Simulation summary

P42/nmc ZrO2 containing 1.56% uncompensated V_O per O site, epitaxially matched to polar-phase (111) at -2% in-plane biaxial strain, oriented to minimize its own energy, Zr32O63 cell by LDA (remark: not checked against measurements) → average high-frequency dielectric constant ε∞ 5.88